## near-interfacial O_i defect in a SiO2/Si3N4 stack, a-SiO2, 5.8 Å from interface 1, bonding 1 O + 1 Si (charge 0) / 2 Si (charge -2)
HISS results
remark: one site in one model; shallow levels aren't counted; the defect moves or rebonds away from this site; its depth differs with its charge
stable charge with the Fermi level at the VBM of amorphous Si3N4: 0.00 e
stable charge with the Fermi level at the CBM of amorphous Si3N4: -2 e